r²SCAN+rVV10 gives Al2B12CN13 (P1) (well-separated dopants) a total spin magnetic moment of the cell of 2 Bohr magnetons and a maximum site-projected spin moment of 0.264 Bohr magnetons.
PBEsol+D3 gives CuPt-ordered GaP0.5As0.5 (11-20) (film 6.0 angstroms in thickness) a surface energy γ of 0.98 J m⁻².
PBE+D3(BJ) predicts that Bi2Sb2Se3TeS2 (Pm) has a formation energy referenced to the Pm phases of Bi2Sb2Se3Te3 and Bi2Sb2Se3S3 of 0.332 meV/atom.
PBEsol gives MgCdZnTe3 (10-10) (P63mc) (film 3.9 angstroms in thickness) an electron affinity χ of 3.38 eV.
PBEsol predicts that a neutral Ta-on-Sc antisite in wolframite-type ScTaO4 (P2/c) (24-atom cell) has a total spin magnetic moment of the cell of 1.949 Bohr magnetons and a maximum site-projected spin moment of 0.379 Bohr magnetons.
LDA predicts that the (100) surface of LaCo2Ge2 (I4/mmm) (4.0 Å film) (remark: doubtful) has a density of states within about 0.2 eV of the Fermi energy of 1.119 states/eV per atom.
PBE+D3(BJ) predicts that a sheet of SiV2MoO10 (P-4) (2 layers) has an ionization potential (IP) of 8.25 eV.
PBE gives a (111) film of Mo (about 13 Å thick) a lattice parameter along the a axis of 4.471 Å, a ⟨d_NN⟩ of 2.619 Å and a geometric thickness (center to center of the outermost atoms) of 11.32 Å.
HSE06@PBE gives Mg2AsI (11-20) (P3m1) (film 4.1 angstroms in thickness) an ionization potential (IP) of 5.51 eV.
HSE06 gives a neutral native bismuth interstitial (Bi_i) in LuBi2O4Cl (P4/mmm) (supercell of 32 atoms) a calculated largest E_g near the Fermi energy of 0.373 eV, a calculated gap between the highest occupied and lowest unoccupied levels of 0.267 eV, a total spin magnetic moment of the cell of 1 Bohr magnetons and a maximum site-projected spin moment of 0.489 Bohr magnetons.
HSE06@PBE gives Ga2AlPAs2 (100) (I-4m2) (film 7.9 angstroms in thickness) an ionization potential (IP) of 5.60 eV.
PBE predicts that Cr3S4-type Co3Se4 (001) (film 10.7 angstroms in thickness) has a surface energy γ of 1.02 J m⁻².
r2SCAN predicts that silicon-site boron (B_Si) (site 3 of 3) in Sn2Si5Ge7 (Cm) (1 out of 10) has a substitution energy E_sub of 1.18 eV.
PBE gives MAX-phase Ti2CGa a density of states within about 0.4 eV of the Fermi energy of 0.388 states/eV per atom.
AM05 gives GeSb2STe3 (R3m) (remark: doubtful: the gap is so narrow that the bands may be inverted) a hole effective mass (harmonic mean over directions) of 0.090 m0.
As measured, SnS2 (P-3m1) has an electron affinity of 4.24 eV. HSE06 predicts that a nanosheet of 1T-SnS2 (4-layer) has an electron affinity χ of 5.00 eV.